First-principles data

Sc5InY2N8 (#6) by DFT (PBEsol) => directional harmonic mean hole mass ⟨1/mh*⟩⁻¹ 0.426 m_0, E_mix (ref. Sc3YN4 and In3YN4, both P21/m) 16.80 meV atom⁻¹
Ge3Si3N8 (R3), neutral Ge vacancy, 28-atom cell, from the pure elements by DFT (PBEsol) => E_form 8.50 eV
NiTeSe (#156), (11-20) surface, 3.7 Å thick layer by DFT (PBEsol) => γ_surf 0.55 J/m2
WMo3S3Te5 (P1), P substituting for S (site 3 of 3), 1 in 6 by rVV10 (remark: doubtful: it relaxed to a cell whose proportions differ from the given one's by over 8%) => substitution energy E_sub 1.39 eV
Sr-122 (#139), (101) surface, 3.8 Å thick layer by DFT-LDA (remark: doubtful) => calculated lowest direct band-gap energy E_dir 0.217 eV
HfGe5N8 (I-4), neutral N vacancy (next to 2 Ge and 1 Hf), 28-atom cell, from the pure elements by DFT (PBEsol) => E_form 1.61 eV
Tl2TiF6 (P-3m1), (11-20) surface, 5.9 Å film by DFT (r2SCAN) => E_vac − E_VBM 7.88 eV
Sr3ZrSn2O9 (#65) by MACE-MPA-0 (machine-learned potential) => formation energy per atom -2.68 eV atom⁻¹
O'3-sodium nickelate, (100) surface, 7.5 Å thick layer by DFT (r2SCAN) (remark: doubtful: the cell's symmetry or starting geometry may have kept it from a lower structure) => work function 5.78 eV
Ga6Te3Se2S, nanosheet by PBE+D3 (remark: doubtful) => conduction band minimum below the vacuum level 4.33 eV
Sc2InGaO6 (#146) by DFT (PBEsol) (remark: doubtful) => directional harmonic mean hole mass ⟨1/mh*⟩⁻¹ 1.468 m_0
Ti2CO (R-3m), (11-20) surface, 4.5 Å film by DFT (PBEsol) => average nearest-neighbor distance 2.071 Å, film thickness (nucleus to nucleus) 3.116 Å, shortest interatomic distance d_min 2.029 Å
WGeSi, (110)-oriented film, thickness ~9 Å, Ta replacing the outermost Ge atoms by DFT (PBEsol) => work function 4.62 eV
InGa5P5Sb (#156), neutral P_Ga (site 4 of 5), pure-element reservoirs, 36-atom supercell by PET-OMat-S (machine-learned potential) => E_form 2.36 eV
Li7Pb2 (#65), neutral v_Li (site 1 of 6), Pb-rich environment, 36 atoms per supercell by DFT (PBE) => E_form 0.31 eV
GeSi5 (#11) by PET-MAD-S 1.6 (machine-learned potential) => average volume per atom 20.6 Å^3/atom